Calculated properties

formula, space group, system, functional, remark, result
a-HfO2 (6.7 OH/nm²), -, "reaction O-H* + HfCp2Cl2 → O-Hf(C5H5)Cl2* + CpH (HfCp2Cl2 = dichlorobis(cyclopentadienyl)hafnium) at a full inhibitor layer of (dimethylamino)trimethylsilane (bound by SiMe3(NMe2) + H* → SiC3H9* + C2H7N; 2.5 per nm²), less one molecule per cell,, 1.19 nm² supercell", optB88-vdW//r2SCAN+rVV10, not checked against measurements; one patch of a glass that a learned potential made; other bonds change too, reaction energy (from the separated reactants to the adsorbed products) -0.39 eV; reaction energy (from the separated reactants to the separated products) -0.66 eV
Co impurity at the Ru(0001)/Ti(0001) CSL interface, -, "substituting on the most compressed Ru site, one solute atom per 1.01 nm², matched at 16:13 surface cells, rotated by 13.9°, Ti strained by 2.2% and 2.2%", r2SCAN, "not checked against measurements; an idealized interface, with no sites tried inside the Ti", segregation energy from a substitutional site in bulk Ru (negative if bound) -0.18 eV
amorphous AlF3, -, "reaction Al* + 3 F* + Zn(C2H5)2(g) → Al vacancy + AlF2(C2H5)(g) + ZnF(C2H5)(g) at a top Al atom (originally bonded to 5 F), 1.39 nm² cell", r2SCAN+rVV10, this method missed its lab check on which materials etch; one site of one small amorphous model, overall reaction energy per atom removed 4.94 eV
TiSi2, Fddd, "C54 structure, axes b < a < c, in compression along [010], other stresses relaxed", PBEsol, not checked against measurements; in r2SCAN an instability sets in before the peak, ideal compressive strength (first peak of the true stress) 54.4 GPa; engineering compressive strain at the peak stress 14.6 %
gaseous Pt(C2H5)(MeCp)(CH3)2, -, -, ωB97X-D3(BJ), -, dipole moment 1.54 D
beta-Si3N4, P63/m, "P on Si's site next to a vacancy of Si, charge -3, Cs symmetry, local vibrational mode: the 3rd highest of 3 found about its light atoms, mostly of atoms other than the defect's P, in a phonon gap", RPBE at r2SCAN's lattice, "its lab check passed, but had no case like this; further local modes may be missing; may lie within the host's longitudinal optical band", harmonic wavenumber 780 cm-1
clean (111) facet of Pt, -, "reaction MoCl5 → MoCl4* + Cl* at a full inhibitor layer of (dimethylamino)trimethylsilane (bound by SiMe3(NMe2) → SiC5H14N* + ½ H2; 1.8 per nm²), 1.67 nm² supercell", r2SCAN+rVV10, "an unconfirmed saddle; the inhibitors move aside, over an unknown barrier", Bader charge of the reacting Mo atom at the transition state 1.71 e; Bader charge of the reacting Cl atom at the transition state -0.41 e
amorphous phase of In-Ga-Zn-O with 1:4:1 cation stoichiometry, -, "H atom (of a hydroxyl; nearest O at 1.008 and 1.58 Å; its O has Ga at 1.87 Å (which has 4 O), Ga at 2.11 Å (6 O), Ga at 2.22 Å (5 O)) at an O vacancy holding two H (charge +2; as one H on metal and a hydroxyl; the missing O was bonded to 1 In and 2 Ga; nearest metals Ga at 1.6 Å, Ga at 2.0 Å, In at 2.6 Å, Ga at 3.2 Å and Ga at 3.3 Å)", HSE06 on r2SCAN geometries, "such values missed their lab check, which had only other elements; a learned potential made the glass", quadrupole coupling C_Q of ²H 0.173 MHz; field-gradient asymmetry η 0.08
bare TiN(100) surface, -, "MoCl5 adsorbed on a full inhibitor layer of butanal (bound by butanal → C4H7O* + ½ H2; 5.6 per nm²), less one molecule per cell,, 1.78 nm² supercell", transition-state theory on rev-vdW-DF2//r2SCAN+rVV10, "not checked against measurements; its electronic state is in doubt; the adsorbed precursor is ionized, so this holds only at about one per cell; with estimated vibrations", Arrhenius activation energy of molecular desorption (400 °C) 1.19 eV; log10 of the rate constant of molecular desorption in s⁻¹ (250 °C) 5.4; log10 of the rate constant of molecular desorption in s⁻¹ (400 °C) 7.9; log10 of the rate constant of molecular desorption in s⁻¹ (550 °C) 9.5
"OH-terminated α-cristobalite SiO2(101) (single silanols, 4.9 nm⁻²)", -, "ordered monolayer of the silanetriol C11H26O3Si (O-H* + R-Si(OH)3 → O-Si(OH)2R* + H2O, R = undecyl), areal density 4.9 nm⁻², 2-molecule supercell", optB88-vdW on rev-vdW-DF2 geometries, not checked against measurements; the silanes aren't cross-linked, "reaction energy per molecule (from the uncoated surface and the gas, negative if favourable) -1.97 eV"
a-Al2O3 (7.2 OH/nm²), -, "BCl3 adsorbed, 1.11 nm² supercell", r2SCAN+rVV10, not checked against measurements; includes a surface proton's move; one patch of a glass that a learned potential made; the slab has a lower form, molecular adsorption energy (negative if bound) -1.87 eV
InGaZnO4 in the amorphous phase, -, "O atom (of a hydroxyl; neighbours Ga at 1.86 Å (which has 5 O), In at 2.14 Å (5 O); H at 0.982 Å; 0.98 Å from the defect) at interstitial H (charge -1; as a hydroxyl; nearest metals Ga at 2.3 Å, In at 2.8 Å, In at 2.9 Å, In at 3.2 Å and In at 3.3 Å)", HSE06 ΔSCF on r2SCAN geometries, "a learned potential made the glass; it may ionize in a larger cell; metals trap two of the electrons, and in HSE06 such forms are almost never as stable as charge +1; without the cell's charged background, about 0.2 eV higher per unit of positive charge", core-level O 1s binding-energy shift (relative to its element's mean in the defect-free film) 1.32 eV
Ga2O3 in the amorphous phase, -, "O atom (neighbours Ga at 1.81 Å (which has 5 O), Ga at 1.84 Å (4 O), Ga at 1.88 Å (5 O)), defect-free, melt-quenched sample 1, broadened by 1 eV, energy scale aligned to the experimental peak of ZnO", LAK with a full core hole on r2SCAN geometries, not checked against measurements; a learned potential made the glass, peak cross-section of the O K-edge absorption (1st of 2 peaks) 0.93 Mb; peak cross-section of the O K-edge absorption (2nd of 2 peaks) 1.41 Mb
gaseous AlCl2(NMe3), -, name: dichloro(trimethylamine)aluminium, r2SCAN-D4//ωB97X-D3(BJ), not checked against measurements, vertical ionization energy 7.09 eV; adiabatic ionization energy 5.90 eV; vertical electron affinity 0.34 eV; adiabatic electron affinity 1.04 eV; anion vertical detachment energy 2.02 eV
Ge, -, "substitutional silicon atom (Si_Ge), charge state q = 0", PBEsol (partly with r2SCAN force constants) + T-matrix and Boltzmann transport, the same calculation in r2SCAN missed its lab check; the host's gap nearly or wholly closes in this functional, threshold defect concentration (lowering the lattice thermal conductivity at 300 K by 10%) 1e+20 cm⁻³
3C-SiC, F-43m, interstitial Mo, HSE06, -, "distance from the Mo atom to its nearest neighbour, C (charge +3) 1.90 Å; distance from the Mo atom to its nearest neighbour, C (charge +2) 2.00 Å; distance from the Mo atom to its nearest neighbour, Si (charge +1) 2.15 Å; distance from the Mo atom to its nearest neighbour, Si (charge 0) 2.13 Å"
iPr-dad adsorbed on Ni-terminated δ-Ni2Si(100) (axes b < a < c), -, "iPr-dad: 1,4-diisopropyl-1,4-diazabutadiene", rev-vdW-DF2, -, shortest bond from adsorbate N to surface Si 1.88 Å; shortest bond from adsorbate N to surface Ni 1.99 Å; shortest bond from adsorbate C to surface Ni 2.01 Å; longest C-C bond length within the adsorbate 1.53 Å; longest C-N bond length within the adsorbate 1.51 Å
CaGaSn, P63/mmc, r2SCAN structure, LAK + Boltzmann transport with a constant mean free path, the same calculation in r2SCAN missed its lab check; a component's sign depends on the scattering that is assumed, ordinary weak-field Hall coefficient at 295 K (negative if electron-like) (field along a) -51.1 ×10⁻¹⁰ m³/C; ordinary weak-field Hall coefficient at 295 K (negative if electron-like) (field along c) -48.3 ×10⁻¹⁰ m³/C; ordinary weak-field Hall coefficient at 295 K (negative if electron-like) (averaged over directions) -50.2 ×10⁻¹⁰ m³/C
clean (111) facet of Cu, -, "reaction C6H13S* + H2 → HexSH + H* at a full inhibitor layer of hexanethiol (bound by HexSH → C6H13S* + ½ H2; 6.1 per nm²), 10 Pa gas pressure, 1.48 nm² cell", transition-state theory on optB88-vdW//r2SCAN+rVV10, r2SCAN+rVV10 missed its lab check on layers' densities and losses; a higher saddle may lie on the way, log10 of the reverse rate constant in s⁻¹ (250 °C) 7.2; log10 of the reaction probability per collision (250 °C) -15.3
amorphous In-Ga-Zn oxide (In:Ga:Zn = 2:2:1), -, "In atom (with a share of the trapped electrons; neighbours O at 2.20, 2.21, 2.24 and 2.25 Å; nearest metal In at 2.85 Å; 3.6 Å from the defect) at interstitial H (charge -1; as a hydroxyl; nearest metals Ga at 2.4 Å, In at 2.6 Å, In at 2.6 Å, In at 2.6 Å and In at 2.9 Å)", LAK ΔSCF on r2SCAN geometries, "not checked against measurements; a learned potential made the glass; it may ionize in a larger cell; metals trap two of the electrons, and in HSE06 such forms are almost never as stable as charge +1; without the cell's charged background, about 0.2 eV higher per unit of positive charge", core-level In 3d binding-energy shift (relative to its element's mean in the defect-free film) -0.59 eV
adsorbed NH3 on Al-terminated RuAl(100), -, -, rev-vdW-DF2, this method missed its lab check, adsorption energy (negative if bound) -0.91 eV
Al2O3 on GaN(0001), -, O atom (bonded to 3 Al at 1.73 to 1.84 Å; 1.4 Å from the defect's centre; 3.6 Å into the amorphous Al2O3 from the interface at the Ga face (0001) of GaN) at an O vacancy (charge +2; 2.7 Å into the amorphous Al2O3 from the interface at the Ga face (0001) of GaN) in a stack, r2SCAN ΔSCF on HSE06 geometries, atoms' shifts narrowly missed their lab check; one small model of the interface; the glass has partly ordered; includes a wider rearrangement of the stack; atoms move off their sites, core-level O 1s binding-energy shift (relative to the same atom without the defect) 1.64 eV
"model native oxide of Mo: a-MoO3, 4.1 OH nm⁻²", -, "reaction C6H11O* + H* → C6H12O at a full inhibitor layer of 3-hexyne (bound by hexyne + H* → C6H11*; 2.7 per nm²), 1.46 nm² supercell", transition-state theory on optB88-vdW//r2SCAN+rVV10, r2SCAN+rVV10 missed its lab check on layers' densities and losses; one patch of a glass that a learned potential made; the reference surface relaxed to a lower form, Arrhenius activation energy of the forward reaction (250 °C) 1.17 eV; log10 of the rate constant of the forward reaction in s⁻¹ (250 °C) 1.7; log10 of the reverse rate constant in s⁻¹ (250 °C) 9.6; Arrhenius activation energy of desorption of the gaseous product (250 °C) 1.96 eV; log10 of the rate constant of desorption of the gaseous product in s⁻¹ (250 °C) -0.1
clean (0001) facet of Ru, -, "reaction RuCpEt(CO)2 → Ru(C5H5)Et(CO)* + CO* (RuCpEt(CO)2 = dicarbonyl(cyclopentadienyl)(ethyl)ruthenium) at a full inhibitor layer of aniline (bound by aniline → C6H6N* + ½ H2; 1.9 per nm²), less one molecule per cell,, 10 Pa gas pressure, 1.57 nm² cell", transition-state theory on r2SCAN+rVV10, not checked against measurements; with estimated vibrations, "log10 of the net rate per site in s⁻¹, ignoring competing reactions (150 °C) 4.2; log10 of the net rate per site in s⁻¹, ignoring competing reactions (250 °C) 4.0; log10 of the net rate per site in s⁻¹, ignoring competing reactions (350 °C) 3.8"